Simulation summary

PBEsol run on MoFe4 (No. 139) finished: magnetic moment per atom = 1.7 Bohr magnetons per atom
WC run on Ni7Cu5 (No. 25) finished: magnetic moment per atom = 0.2 Bohr magnetons per atom
HSE06 run on Sc5MnCu4 (P4/mmm), (101) surface, 12.5 Å film finished: magnetic moment per atom = 0.3 Bohr magnetons per atom
PBEsol run on Mn2Ni12InGa (I4/mmm) finished: magnetic moment per atom = 0.6 Bohr magnetons per atom